compound  symmetry  functional  volume [Å^3/atom]
ordered MgZr0.5Ti0.5O3  P4/mmm, tetragonal  rigid-ion Morse (force field)  12.7